a 6-atom In cluster on bare β-Si3N4(0001), lowest form found, unreacted with the surface by r2SCAN+rVV10 (remark: this method missed its lab check; the surface is metastable, as it has a lower form) → per-atom dissociation energy of the supported cluster into isolated adatoms 0.39 eV, binding energy of one atom to the rest of the adsorbed cluster, relative to an isolated adatom (positive if bound) 0.93 eV, per-atom atomisation energy of the adsorbed cluster into gas-phase atoms, leaving the clean slab 3.49 eV, fragmentation energy into adsorbed clusters of 4 and 2 atoms 0.89 eV, fragmentation energy into adsorbed clusters of 3 and 3 atoms 1.91 eV
SiH2Cl2 adsorbed on Co/Si-terminated CoSi(100) precovered with 2.6 acac per nm², 1.56 nm² cell, acac: acetylacetonate by RPBE//rev-vdW-DF2 (remark: the same calculation in rev-vdW-DF2 missed its lab check on clean surfaces; it may split as it lands; an adsorbed state may be short-lived; the clean surface's cell may differ in width; it binds differently on the clean surface) → adsorption energy difference from the bare surface (positive if weaker) 0.88 eV
F solute at the fcc Ir Σ3 (112)[1-10] STGB, segregant areal density 1.38 nm^-2 by RPBE (remark: the same calculation in r2SCAN missed its lab check) → segregation energy at the most stable site, relative to the most stable site in bulk Ir (negative = bound) -1.31 eV
V_Si(H)_4 complex in the near-interface region of Si3N4 on Si(001), 1.2 Å from interface 1 on the Si side by DFT (r2SCAN) (remark: one site in one model; the defect moves or rebonds away from this site; includes a wider rearrangement of the stack; not checked against measurements) → binding energy of 4 H relative to free atoms (positive = bound), in charge state +1 before and after 12.42 eV
gaseous P(OH)(OiPr)2, name: hydroxydiisopropoxyphosphine by G0W0@ωB97X-D3(BJ)//ωB97X-D3(BJ) → binding energy of occupied level 19, counted from the highest, with levels of like energy grouped 19.6 eV
wurtzite GaN (P63mc), B on Ga's site next to interstitial Be, charge 0, C1 but nearly Cs symmetry, local vibrational mode: the highest of 13, mainly a stretch of N-B by RPBE at r2SCAN's lattice → harmonic vibrational frequency 1180 cm^-1
bare rutile TiO2(110), ordered monolayer of the phosphonic acid C11H25O4P (R-PO(OH)2 → RPO3H* + H*, R = 11-hydroxyundecyl, H* on a surface anion), 5.23 molecules per nm², 2 per cell by rev-vdW-DF2 (remark: this kind of calculation missed its lab check; sensitive to the slab's thickness; such tilts were far too large; not every molecule is bonded to the surface; protons moved, so the layer isn't quite the equation's product) → mean polar angle of the tail axes w.r.t. the surface normal 18 degrees
InF3(01-12) slab, ligand transfer F* + B(CH3)3 → CH3* + BF(CH3)2, which hands CH3 to a top In atom (originally bonded to 6 F), cell area 1.17 nm² by r2SCAN+rVV10 → zero-point energy correction to the activation barrier, relative to the adsorbed state -0.03 eV, zero-point energy correction to the transition-state energy, relative to the separated reactants 0.00 eV, ΔZPE_ads (before reaction) 0.02 eV, reaction ZPE change, ΔZPE_rxn (separated products minus separated reactants) -0.01 eV
HfO2 (Pca21), Y on Hf's site next to a vacancy of O, in its lowest form at each charge by hybrid DFT (HSE06) (remark: not checked against measurements) → relaxation volume ΔV_rel of the 0 charge state 4.2 Å^3
SiO2(101) (α-cristobalite, 4.9 single silanols/nm²), band of the bend of OH bonded to Si (mixed with the Si-O stretch of OH bonded to Si; 2 modes per cell) at the reacting site after the step O-MoCl4* + H2O → O-MoCl3(OH)* + HCl (earlier: MoCl5 binds at O-H and loses Cl as HCl), simulation cell of 1.6 nm² by DFT (PBEsol) (remark: such values missed their lab check in r2SCAN+rVV10; the product may have lower forms) → harmonic band position averaged over modes with intensities as weights 1000 cm^-1
additional S atom in a-WSi2, in one cell, at the most stable site, with nearby atoms Si 2.19, Si 2.36, Si 2.36, W 2.47 Å away, without zero-point energy by RPBE on rescaled r2SCAN geometries (remark: not checked against measurements; a most stable site has a host atom moved to another place, and a lower one may have been missed; a learned potential made the glass) → solution energy E_sol at the lowest-energy site (per atom, referenced to triplet S2 gas) -0.64 eV
gallium arsenide GaAs, Bi incorporated on the Ga sublattice, charge state 0 by DFT (r2SCAN) (remark: such values missed their lab check; one k-point can split like atoms by about 0.3 eV) → arsenic 3d initial-state chemical shift in binding energy, referenced to the perfect lattice and averaged over the 3 atoms in the lower-valued of 2 distinct sets lying 2.8 Å from the centre of the defect -0.17 eV, initial-state chemical shift of the arsenic 3d binding energy, referenced to the perfect lattice, for the atom with the higher value of 2 distinct kinds lying 2.8 Å from the centre of the defect -0.07 eV, initial-state As 3d BE shift vs. the perfect crystal (avg. of 4 atoms, 4.7 Å from defect center) 0.05 eV